r²SCAN predicts that the (100) surface of tetragonal beryllium selenate (BeSeO4) [I-4, #82] has an ionization potential of 9.2 eV.

r²SCAN gives the (011) surface of orthorhombic yttrium oxide carbodiimide (Y2O2(CN2)) [Immm, #71] an ionization potential of 5.6 eV.

r²SCAN+rVV10 gives the (11-20) surface of Be4As2S [P3m1] an ionization potential of 5.0 eV.

r²SCAN predicts that the (010) surface of monoclinic lithium alanate (LiAlH4) [P2/c, #13] has an ionization potential of 6.2 eV.

r²SCAN predicts that a trigonal Be4Al4C5(0001) slab [P-3m1, #164] has an ionization potential of 3.7 eV.

r²SCAN predicts that the (321) surface of cubic rubidium auride (RbAu) [Pm-3m, #221] has an ionization potential of 2.9 eV.

r²SCAN+rVV10 predicts that a monoclinic CuMgCdInSe4(010) slab [Pc, #7] has an ionization potential of 5.3 eV.

r²SCAN predicts that a monoclinic Tl2RaGeTe4(100) slab [P2_1/c, #14] has an ionization potential of 5.0 eV.

r²SCAN predicts that the (11-1) surface of La2MoO6 [P-1] has an ionization potential of 4.7 eV.

r²SCAN+rVV10 predicts that a hexagonal GaSnSb(11-20) slab [P6_3mc, #186] has an ionization potential of 4.7 eV.

r²SCAN+rVV10 predicts that an orthorhombic InSn2Sb(001) slab [Pmmn, #59] has an ionization potential of 4.2 eV.

r²SCAN predicts that the (001) surface of tetragonal lithium scandium oxide (LiScO2) [I4_1/amd, #141] has an ionization potential of 5.0 eV.

r²SCAN gives a triclinic K3MgHf2Ti2Te10(-112) slab [P-1, #2] an ionization potential of 4.3 eV.

r²SCAN gives a tetragonal AgBiF4(112) slab [I4_1/amd, #141] an ionization potential of 6.5 eV.

r²SCAN predicts that an orthorhombic Li2BaSn(101) slab [Pmmn, #59] has an ionization potential of 2.9 eV.

r²SCAN gives the (110) surface of RbLi(NO3)2 [I-42d] an ionization potential of 6.6 eV.